* 0.5 ML O(3-fold hollow)/W(110)-(2×1), surface W atom (bonded to O and 10 W, and to O of the adsorbate; 1.2 Å below the adsorbate-free surface's top heavy atom) beside the adsorbed product of the step MeOH → OMe* + H* (MeOH dissociates at a bond to H), coverage 0.88 per nm²: r²SCAN ΔSCF on r²SCAN+rVV10 geometries (remark: its lab check passed, but had no case like this; the product may have lower forms) W 4f7/2 core-level binding energy (CLBE, Fermi-level reference, aligned to one measured peak) 31.73 eV, W 4f7/2 relative binding energy (substrate line set to zero) 0.34 eV, initial-state contribution to the W 4f7/2 core-level shift relative to the substrate peak 0.47 eV, core-hole screening contribution to the W 4f7/2 BE shift relative to the substrate signal -0.13 eV
* the aqueous cleavage of the Si-C bond of Si(OH)3-CH3 (a cluster model of a low-k organosilicate) by HF2⁻, no further explicit waters, etchant at 1 mol/L, associative path: LC-ωPBE-D3(BJ)/SMD//B3LYP-D4 (remark: this method missed its lab check; with so few waters the separated reactants lie too high, so the etchant seems too reactive) Gibbs free energy of association of the separated reactants into the reactant complex at 25 °C -0.3 kJ mol⁻¹, Gibbs energy of activation Δ‡G for TS1 measured from the isolated reactants (formation of the Si-F bond, 25 °C) 62.2 kJ mol⁻¹, free energy of the adduct intermediate relative to the isolated reactants at 25 °C 35.6 kJ mol⁻¹, ΔG‡(TS2) with respect to the separated reactants for Si–C scission with H transfer at 25 °C 149.2 kJ mol⁻¹, G(product complex) − G(separated reactants) at 25 °C -99.0 kJ mol⁻¹
* zinc-blende GaAs, Cr in an interstitial position (Cr_i), charge +1, 5 unpaired electrons, no free-carrier scattering: PBEsol (partly with r²SCAN force constants) + T-matrix and Boltzmann transport (remark: the same calculation in r2SCAN missed its lab check on dopants that give free carriers; the defect's scattering is probably a little low; leaves out scattering by the defect's spin or reorientation) threshold defect concentration (10% decrease in lattice thermal conductivity κ_lat, 300 K) 9.7e+18 cm⁻³, threshold defect concentration (50% decrease in lattice thermal conductivity κ_lat, 300 K) 1.9e+20 cm⁻³
* a-InGaZnO (In:Ga:Zn = 3:2:1), O atom (bonded to 3 In at 2.07 to 2.15 Å), defect-free, quenched sample 3: LAK on r²SCAN geometries (remark: such values missed their lab check; a learned potential made the glass) ¹⁷O C_Q 3.79 MHz
* 3C-SiC [F-43m], Cu on the Si site (Cu_Si), 3C polytype, charge +1, spin 1, about C3v symmetry: r²SCAN on HSE06 geometries total spin-up minus spin-down population of the C atoms 1.47 electrons, total spin-up minus spin-down population of the Cu atoms 0.43 electrons, total spin-up minus spin-down population of the Si atoms 0.09 electrons
* monoclinic ZrO2 [P21/c], Nb on Zr's site next to a vacancy of O, charge -1, spin 1, on the O site with 4 Zr at a mean 2.21 Å, about C1 symmetry: DFT-HSE06 total spin-up minus spin-down population of the Nb atoms 1.47 electrons, total spin-up minus spin-down population of the O atoms 0.39 electrons, total spin-up minus spin-down population of the Zr atoms 0.13 electrons
* gas-phase DEA pathway of Ti(GeH3)Cl3 with TiCl3⁻ as the ionic fragment and GeH3 as the neutral fragment: CCSD(T)//ωB97X-D3(BJ) (remark: not checked against measurements; some of this molecule's thresholds have a large triples correction) E_th (thermochemical, 0 K) -0.17 eV
* monoclinic HfO2 [P2_1/c], Cu-Zr pair (Cu_i–Zr_Hf), charge +2, spin 1/2, about C1 symmetry, nucleus: O with 1 Cu at 1.91 Å and 3 Hf at 2.15 to 2.21 Å, 1.91 Å from the atom with the most spin: DFT-HSE06 p-orbital spin population in the atom's PAW sphere 0.077 electrons
* a-InGaZnO (In:Ga:Zn = 1:4:1), O atom (bonded to 3 Ga; 2.86 Å from the defect) at an O vacancy holding one H (charge -1; as H on metal; the missing O was bonded to 1 In and 2 Ga; nearest metals Ga at 1.8 Å, Ga at 2.0 Å, In at 2.5 Å, Zn at 3.3 Å and Ga at 3.4 Å): DFT-r2SCAN (remark: such values missed their lab check; a learned potential made the glass; it may ionize in a larger cell; metals trap two of the electrons, and in HSE06 such forms are almost never as stable as charge +1) ¹⁷O C_Q 5.38 MHz, asymmetry parameter of the nuclear quadrupole interaction 0.21
* bare GaN(10-10), reaction SiH3(NiPr2) → SiH3* + NiPr2* (dissociative adsorption), 0.99 nm² cell: r²SCAN+rVV10 pre-reaction HOMO level of the slab relative to E_vac -5.87 eV, E_LUMO − E_vac of the slab before reaction -3.95 eV
* gaseous Ir(PF3)4: ωB97X-D3(BJ) μ_tot 0.05 D
* a-InGaZnO (In:Ga:Zn = 2:1:2), O atom (bonded to 2 Ga and 2 Zn; 3.22 Å from the defect) at an O vacancy holding one H (charge +1; as H on metal; the missing O was bonded to 2 In and 1 Zn; nearest metals In at 2.1 Å, Zn at 2.5 Å, Zn at 2.6 Å, In at 2.7 Å and Zn at 3.2 Å): LAK on r²SCAN geometries (remark: such values missed their lab check; a learned potential made the glass) ¹⁷O C_Q 1.80 MHz
* alpha-Al2O3 [R-3c], Y on Al's site next to a vacancy of Al, charge 0, spin 1/2, about C1 symmetry, nucleus: Al with 6 O at 1.83 to 1.98 Å, 1.98 Å from the atom with the most spin: DFT-HSE06 (remark: a lower, rearranged state exists; the isotropic part lacks core polarization) ²⁷Al Fermi contact coupling A_iso -12.3 MHz, ²⁷Al dipolar hyperfine coupling b (A_∥ = a_iso + 2b) 0.99 MHz
* amorphous In-Ga oxide (In:Ga = 1:2), Ga atom (bonded to 4 O at 1.86 to 1.91 Å), defect-free, quenched sample 7: LAK on r²SCAN geometries (remark: such values missed their lab check; a learned potential made the glass; the sign means little, as η is near 1) ⁷¹Ga quadrupolar coupling constant C_Q 16.0 MHz
* Ru(CH2CHCHCH2)(CO)3* → Ru(CO)3* + CH2CHCHCH2* on Ru(0001) precovered with 10.1 H atoms/nm², 1.59 nm² cell: harmonic transition-state theory on r²SCAN+rVV10//rev-vdW-DF2 (remark: the same calculation in rev-vdW-DF2 missed its lab check on clean surfaces' barriers; the barrier may be too high, as the path starts above the reactants' lowest state; the search may have missed a lower arrangement of the layer; no saddle was found on the path; may be too fast, as any rise to the separated fragments isn't counted) base-10 logarithm of the reaction probability per incident gas molecule at 300 °C, if not blocked by the layer 0.0
* a 2-atom Ti cluster on α-cristobalite SiO2(101) with 2.4 OSiMe3 and 2.4 OH per nm², lowest heaped or upright form: r²SCAN+rVV10 (remark: may include a change of the surface itself; an atom lies within the surface) d_min(Ti-Ti) in the cluster 1.94 Å, shortest distance to a surface H atom 2.20 Å, Q_Bader of the cluster 0.52 e, Hirshfeld net spin population N↑ − N↓ of the cluster 1.8 μ_B, metal–support adhesion energy of the whole cluster, with the free cluster held in its adsorbed shape (positive if bound) 1.45 eV
* amorphous In-Ga-Zn oxide (In:Ga:Zn = 2:1:3), O atom (bonded to 1 In and 3 Zn; 3.13 Å from the defect) at an O vacancy holding one H (charge -1; as H on metal; the missing O was bonded to 2 In and 2 Zn; nearest metals Zn at 1.8 Å, Zn at 1.9 Å, In at 2.4 Å, In at 3.1 Å and Zn at 3.5 Å): DFT-r2SCAN (remark: such values missed their lab check; a learned potential made the glass; the structure isn't a minimum in HSE06; it may ionize in a larger cell; metals trap two of the electrons, and in HSE06 such forms are almost never as stable as charge +1) ¹⁷O C_Q -1.87 MHz, asymmetry parameter of the nuclear quadrupole interaction 0.89
* gas-phase reaction CH2CHNCCH2 → CH2CN + CH2CH: ωB97M(2)//PBE0-D3(BJ) (remark: not checked against measurements) Δ_rH(298 K) 283.8 kJ mol⁻¹
* the reaction C2H5* → CH3CH* + H* on Si-terminated HfSi(210) (axes b < c < a): RPBE//rev-vdW-DF2 barrier height from the adsorbed reactant to the transition state 0.97 eV
* OH-terminated amorphous Ta2O5 (4.7 OH nm⁻²), C atom (bonded to 3 H and C) of intact adsorbed EtSH, coverage 0.79 per nm²: r²SCAN on r²SCAN+rVV10 geometries (remark: one small patch, and a learned potential made the glass; the surface is metastable, as it has a lower form) ground-state QTAIM charge of C -0.01 e, final-state Bader charge of C, including the core-hole charge -1.13 e, screening electrons gained by the adsorbate with the core hole (Bader count, which overstates charge transfer) 0.10
* OH-bearing amorphous InGaZnO4, rearranged, recoil ejection of In from the surface, kick along the outward normal to the In atom, which has 6 In-O bonds to the surface and lies 2.19 Å below the highest atom, 1.16 nm² cell at 0 K, one trajectory after a recoil of 10.3 eV, the departing fragment being the kicked atoms with any ligands that hung on them, less any that have broken away: r²SCAN molecular dynamics (remark: may be off, as the trajectory didn't conserve energy well; a learned potential made the glass) height gained by the departing fragment at t = 181.18 fs 3.50 Å, height gained by the departing fragment at t = 238.18 fs 4.00 Å, height gained by the departing fragment at t = 289.18 fs 4.51 Å
* β-Ga2O3 [C2/m], vacancy-Ti pair (V_Ga–Ti_Ga), charge -2, on the Ga site with 4 O at 1.84 to 1.87 Å: DFT-r2SCAN (remark: such values missed their lab check) O 1s binding-energy shift from the defect-free crystal in the initial-state approximation (average of 2 atoms 1.9 Å from the defect center) -0.99 eV, O 1s binding-energy shift from the defect-free crystal in the initial-state approximation (average of 4 atoms 2.0 Å from the defect center) -1.00 eV, O 1s binding-energy shift from the defect-free crystal in the initial-state approximation (average of 2 atoms 3.8 Å from the defect center) -2.00 eV
* (001) silicon with a SiO2 overlayer, Si dangling bond (backed by three Si, a model of the Pb1 centre) near the interface, 0.6 Å into the Si from interface 2, total charge 0, reaction: Si-H + H2S → Si-SH + H2: DFT-r2SCAN (remark: one path at one site in one model; not checked against measurements) relative energy of the transition structure (zero: neutral passivated defect alone + gaseous H2S) 2.35 eV, energy of the final state with respect to the neutral passivated site alone and a free H2S molecule 0.49 eV
* HMDS/bare Ti(0001), coverage 0.84 per nm², intact: r²SCAN+rVV10 (remark: the slab's magnetism is unchecked; the slab's magnetism is probably much exaggerated; at best metastable, as a reacted form is lower in r2SCAN+rVV10) surface deformation energy 0.34 eV, E_def(adsorbate) 0.45 eV, ΔE_int of the deformed adsorbate and slab -1.50 eV, nonlocal dispersion contribution to the adsorption energy -0.67 eV
* reaction Al(CH3CH(CH2)CH3)2(acac)* → Al(CH3CH(CH2)CH3)(acac)* + CH3CH(CH2)CH3* on Al-terminated NiAl(100), acac: acetylacetonate: harmonic transition-state theory on r²SCAN+rVV10//rev-vdW-DF2 (remark: the same calculation in rev-vdW-DF2 missed its lab check on barriers) 200 °C forward rate constant, log10(k/s⁻¹) 8.0, 300 °C forward rate constant, log10(k/s⁻¹) 8.8, 400 °C forward rate constant, log10(k/s⁻¹) 9.4, log10(k_rev/s⁻¹) at 300 °C, per site at unit coverages 1.8, log10 of the fraction of gas-phase collisions with the surface that lead to reaction at 300 °C 0.0
* the reaction CH3C(CH2)NH2* → CH2C(CH2)NH2* + H* on Ni/Si-terminated NiSi(010) (axes b < a < c): harmonic transition-state theory on rev-vdW-DF2 (remark: this method missed its lab check on barriers; a much lower path may exist) 200 °C forward rate constant, log10(k/s⁻¹) -1.2, 300 °C forward rate constant, log10(k/s⁻¹) 1.4, 400 °C forward rate constant, log10(k/s⁻¹) 3.3, log10(k_rev/s⁻¹) at 300 °C, per site at unit coverages 2.3, log10 of the fraction of gas-phase collisions with the surface that lead to reaction at 300 °C 0.0
* Ni2Al3 [P-3m1], P in an interstitial position (P_i), another low site, P takes a site of Al and pushes that atom out, P next to 5 Ni and 4 Al, host Al displaced off the lattice sites, 0.19 Å from the nearest ideal Al site: DFT-r2SCAN (remark: not checked against measurements) ZPE-uncorrected site energy measured from the r2SCAN-preferred phosphorus site (coordination of 6 Ni and 4 Al, host aluminum displaced off the lattice sites) 0.15 eV
* aqueous half-reaction [TiF(OH)3(H2O)2] + H⁺ + e⁻ ⇌ [TiF(OH)2(H2O)3]: ωB97M-V/C-PCM//B3LYP-D4 with no outer waters (remark: the same calculation in ωB97M-V/SMD missed its lab check) standard electrode potential vs SHE -0.37 V
* β-Si3N4(0001) substrate with reactive-site densities of 6.0 NH2/nm² and 6.0 NH/nm², reaction N-H* + HfBr4 → N-HfBr3* + HBr (first ligand exchange), 1.50 nm² cell: transition-state theory on r²SCAN+rVV10 (remark: this method missed its lab check on barriers; a lower path may exist; the products lie above the transition state) lg(k/s⁻¹), adsorbed state → TS, at 400 °C 6.9
* transfer of one iodine atom from AlI3* to the surface, leaving AlI2*, on Br-modified Al3Sc(111) (Al/Sc-terminated, 7.7 preadsorbed Br/nm²), 1.16 nm² cell: harmonic transition-state theory on RPBE//rev-vdW-DF2 (remark: may be too fast, as any rise to the separated fragments isn't counted) base-10 logarithm of the reaction probability per incident gas molecule at 300 °C, if not blocked by the layer -21.1
* amorphous InZnO_x (In/Zn = 1/5), O atom (bonded to 2 In and 2 Zn; 3.12 Å from the defect) at an O vacancy holding one H (charge -1; as H on metal; the missing O was bonded to 1 In and 3 Zn; nearest metals Zn at 1.8 Å, Zn at 2.0 Å, Zn at 2.2 Å, In at 2.7 Å and Zn at 3.0 Å): DFT-r2SCAN (remark: such values missed their lab check; a learned potential made the glass; it may ionize in a larger cell; metals trap two of the electrons, and in HSE06 such forms are almost never as stable as charge +1; includes a lasting rearrangement of the glass) ¹⁷O C_Q 2.39 MHz, asymmetry parameter of the nuclear quadrupole interaction 0.49
* Cu [Fm-3m], solute Pt on the (100) surface, unreconstructed, with the step along [011], on the vicinal (9 -1 1) surface with terraces 11.4 Å wide, one Pt per 7.6 Å of step, with Pt as an adatom on the terrace: DFT-PBEsol (remark: converged only to about 0.04 eV) ΔΦ relative to the clean surface 0.05 eV